We ran HSE06 on r2SCAN geometries on an O vacancy holding one H (charge 0; as H on metal; the missing O was bonded to 1 In, 2 Ga and 1 Zn; nearest metals Ga at 1.8 Å, Zn at 2.1 Å, In at 2.3 Å, Ga at 2.4 Å and In at 3.3 Å) in amorphous form of InGaZnO₄ (remark: not checked against measurements; a learned potential made the glass; it may ionize in a larger cell; this form is never the stable one in HSE06) and found that its rms EPR linewidth ΔB_rms (whole pattern, In, Ga and H hyperfine structure) is 376.7 mT, its root-mean-square width of the entire electron spin resonance spectrum arising from indium, gallium and hydrogen hyperfine interactions (neglecting the nucleus that broadens it most) is 16.4 mT and its PR_spin (fraction of cell, ≈170 atoms) is 0.044.